Calculations on a Ga atom (bonded to 4 O at 1.80 to 1.91 Å) in a-InGaZnO4 (cooling rate 3 K/ps) (defect-free, quenched sample 1) with r²SCAN (remark: such values missed their lab check; a learned potential made the glass) yield a quadrupole coupling C_Q of ⁷¹Ga of 24.3 MHz and a field-gradient asymmetry η of 0.40.